[DFT-r2SCAN] tetragonal molybdenum disilicide (I4/mmm), freestanding 2.94 nm (110) film, thickness: 13 atomic layers, top-side adsorbate: ordered H at 5.6 atoms/nm², temperature: 300 K, transport direction: [1-1-1], partitioning: atomic-sphere projection: share of the ballistic conductance (on the adsorbed H) = 0.2 %, share of the ballistic conductance (layer 1 from the top, Mo/Si) = 26.1 %, share of the ballistic conductance (layer 2 from the top, Mo/Si) = 3.1 %, share of the ballistic conductance (layer 3 from the top, Mo/Si) = 3.6 %, share of the ballistic conductance (layer 4 from the top, Mo/Si) = 4.2 %, share of the ballistic conductance (layer 5 from the top, Mo/Si) = 4.3 %
[DFT-r2SCAN] tetragonal tungsten disilicide (I4/mmm), freestanding 2.95 nm (110) film, 13 atomic layers thick, [1-1-1] transport at 300 K, states projected onto atom-centered spheres: share of the ballistic conductance (layer 1 from the top, W/Si) = 24.9 %, share of the ballistic conductance (layer 2 from the top, W/Si) = 6.8 %, share of the ballistic conductance (layer 3 from the top, W/Si) = 5.5 %, share of the ballistic conductance (layer 4 from the top, W/Si) = 4.6 %, share of the ballistic conductance (layer 5 from the top, W/Si) = 3.6 %, share of the ballistic conductance (layer 6 from the top, W/Si) = 3.2 %
[DFT-r2SCAN] ScAl (Pm-3m), free-standing 1.85 nm thick (111) film, 19 atomic layers, both faces Al-terminated, 300 K, current along [10-1], by projection on atomic spheres: share of the ballistic conductance (layer 1 from the top, Al) = 2.7 %, share of the ballistic conductance (layer 2 from the top, Sc) = 9.4 %, share of the ballistic conductance (layer 3 from the top, Al) = 0.6 %, share of the ballistic conductance (layer 4 from the top, Sc) = 8.6 %, share of the ballistic conductance (layer 5 from the top, Al) = 1.1 %, share of the ballistic conductance (layer 6 from the top, Sc) = 9.4 %
[DFT-r2SCAN] cubic iridium (Fm-3m), free-standing [100] nanowire (d = 2.04 nm), 88 atoms per unit cell, T = 300 K, transport along the wire axis, projected onto atomic spheres: share of the ballistic conductance (on the undercoordinated atoms) = 50.0 %
[DFT-r2SCAN] cubic cobalt disilicide (Fm-3m), freestanding 1.24 nm (100) film, 9 atomic layers, Si-terminated on both sides, ordered O adlayer of 7.1 atoms/nm² on the top surface, T = 300 K, transport along [011], projected onto atomic spheres (remark: magnetic here, unlike the bulk, perhaps spuriously): share of the ballistic conductance (on the adsorbed O) = 1.6 %, share of the ballistic conductance (layer 1 from the top, Si) = 4.7 %, share of the ballistic conductance (layer 2 from the top, Co) = 10.5 %, share of the ballistic conductance (layer 3 from the top, Si) = 3.3 %, share of the ballistic conductance (layer 4 from the top, Co) = 11.4 %, share of the ballistic conductance (layer 5 from the top, Si) = 4.5 %
[DFT-r2SCAN] cubic purple plague (Fm-3m), freestanding 2.34 nm (110) film, 11 atomic layers thick, [1-10] transport at 300 K, states projected onto atom-centered spheres: share of the ballistic conductance (layer 1 from the top, Al/Au) = 11.4 %, share of the ballistic conductance (layer 2 from the top, Al/Au) = 8.9 %, share of the ballistic conductance (layer 3 from the top, Al/Au) = 8.8 %, share of the ballistic conductance (layer 4 from the top, Al/Au) = 8.2 %, share of the ballistic conductance (layer 5 from the top, Al/Au) = 8.4 %, share of the ballistic conductance (layer 6 from the top, Al/Au) = 8.5 %
[DFT-r2SCAN] Pt2Al3 (P-3m1), free-standing 1.04 nm thick (0001) film, 10 atomic layers, both faces Al-terminated and cut 0.97 Å above the next Pt layer, 300 K, current along [11-20], by projection on atomic spheres: share of the ballistic conductance (layer 1 from the top, Al) = 4.0 %, share of the ballistic conductance (layer 2 from the top, Pt) = 20.3 %, share of the ballistic conductance (layer 3 from the top, Al) = 3.8 %, share of the ballistic conductance (layer 4 from the top, Pt) = 19.4 %, share of the ballistic conductance (layer 5 from the top, Al) = 2.5 %
[DFT-PBEsol] hexagonal cobalt (P6_3/mmc), freestanding 1.19 nm (0001) film, thickness: 6 atomic layers, top-side adsorbate: ordered F at 9.6 atoms/nm², temperature: 300 K, transport direction: [11-20], partitioning: atomic-sphere projection: share of the ballistic conductance (on the adsorbed F) = 0.8 %, share of the ballistic conductance (layer 1 from the top) = 14.8 %, share of the ballistic conductance (layer 2 from the top) = 14.7 %, share of the ballistic conductance (layer 3 from the top) = 16.9 %, share of the ballistic conductance (layer 4 from the top) = 18.1 %, share of the ballistic conductance (layer 5 from the top) = 15.1 %
[DFT-r2SCAN] cubic ruthenium aluminide (Pm-3m), freestanding 1.12 nm (111) film, 13 atomic layers, Al-terminated on both sides, ordered O adlayer of 6.5 atoms/nm² on the top surface, T = 300 K, transport along [10-1], projected onto atomic spheres: share of the ballistic conductance (layer 6 from the top, Ru) = 13.2 %, share of the ballistic conductance (layer 7 from the top, Al) = 0.3 %, share of the ballistic conductance (layer 8 from the top, Ru) = 15.5 %, share of the ballistic conductance (layer 9 from the top, Al) = 0.4 %, share of the ballistic conductance (layer 10 from the top, Ru) = 15.1 %, share of the ballistic conductance (layer 11 from the top, Al) = 0.5 %
[DFT-r2SCAN] trigonal Al3 Pd2 (P-3m1), freestanding 1.05 nm (11-20) film, 5 atomic layers thick, [0001] transport at 300 K, states projected onto atom-centered spheres: share of the ballistic conductance (layer 1 from the top, Al/Pd) = 22.6 %, share of the ballistic conductance (layer 2 from the top, Al/Pd) = 19.1 %, share of the ballistic conductance (layer 3 from the top, Al/Pd) = 16.7 %
[DFT-r2SCAN] IrAl (Pm-3m), free-standing 0.64 nm thick (110) film, 3 atomic layers, with 7.9 H atoms/nm² adsorbed in an ordered layer on the top face, 300 K, current along [001], by projection on atomic spheres: share of the ballistic conductance (on the adsorbed H) = 0.8 %
[DFT-r2SCAN] orthorhombic titanium disilicide (Fddd), freestanding 2.98 nm (001) film, a < b < c setting, 14 atomic layers thick, ordered H adlayer of 5.1 atoms/nm² on the top surface, T = 300 K, transport along [1-10], projected onto atomic spheres: share of the ballistic conductance (on the adsorbed H) = 0.1 %, share of the ballistic conductance (layer 1 from the top, Ti/Si) = 8.6 %, share of the ballistic conductance (layer 2 from the top, Ti/Si) = 6.1 %, share of the ballistic conductance (layer 3 from the top, Ti/Si) = 6.3 %, share of the ballistic conductance (layer 4 from the top, Ti/Si) = 6.9 %, share of the ballistic conductance (layer 5 from the top, Ti/Si) = 7.3 %
[DFT-r2SCAN] CoSi (P213), free-standing 0.76 nm thick (111) film, 12 atomic layers, unlike faces with the top one Co-terminated and cut 0.71 Å above the next Si layer, with 3 H atoms/nm² adsorbed in an ordered layer on the top face, 300 K, current along [10-1], by projection on atomic spheres (remark: magnetic here, unlike the bulk, perhaps spuriously; functionals differ widely on its moments; very sensitive to the Fermi level): share of the ballistic conductance (layer 6 from the top, Si) = 2.0 %, share of the ballistic conductance (layer 7 from the top, Co) = 17.3 %, share of the ballistic conductance (layer 8 from the top, Si) = 0.9 %, share of the ballistic conductance (layer 9 from the top, Co) = 7.0 %, share of the ballistic conductance (layer 10 from the top, Si) = 2.6 %, share of the ballistic conductance (layer 11 from the top, Co) = 23.7 %